First-principles data

wurtzite zinc(II) oxide, Na–Na defect pair (Na_Zn–Na_Zn), charge -1, spin 1/2, about Cs symmetry, nucleus: Zn with 4 O at 1.94 to 1.98 Å, 1.98 Å from the atom with the most spin, mean of 2 alike by HSE → quadrupole coupling eQVzz/h of ⁶⁷Zn 16.8 MHz, field-gradient asymmetry η 0.51, net spin on the atom (in its Voronoi cell) 0.005 electrons, net s spin on the atom (in its PAW sphere) -0.004 electrons, net p spin on the atom (in its PAW sphere) -0.007 electrons, net d spin on the atom (in its PAW sphere) 0.016 electrons
α-aluminium oxide [R-3c, #167], Ga–Zn defect pair (Ga_Al–Zn_Al), charge 0, spin 1/2, about C1 symmetry, nucleus: Zn with 5 O at 1.91 to 2.16 Å, part of the defect, 2.26 Å from the atom with the most spin by r2SCAN on HSE06 geometries (remark: HSE06, which gave the structure, may spread the hole too far) → quadrupole coupling eQVzz/h of ⁶⁷Zn 29.8 MHz, net spin on the atom (in its Voronoi cell) 0.090 electrons
diamond cubic silicon [Fd-3m, #227], Te–Zn defect pair (Te_Si–Zn_Si), charge +1, spin 1/2, about Cs symmetry, nucleus: Zn with 3 Si at 2.32 to 2.39 Å and 1 Te at 2.69 Å, part of the defect, 2.39 Å from the atom with the most spin by DD-PBE0 on HSE06 geometries (remark: probably depends on the cell's size; the sign means little, as η is near 1) → quadrupole coupling eQVzz/h of ⁶⁷Zn -34.4 MHz
wurtzite AlN [P63mc], Zn on Al's site next to interstitial H, charge +1, spin 1/2, about Cs symmetry, nucleus: Zn with 1 H at 1.85 Å, 3 N at 1.89 to 2.04 Å and 2 Al at 2.62 to 2.63 Å, part of the defect, 2.04 Å from the atom with the most spin by DD-PBE0 on HSE06 geometries → quadrupole coupling eQVzz/h of ⁶⁷Zn -48.5 MHz, net spin on the atom (in its Voronoi cell) 0.055 electrons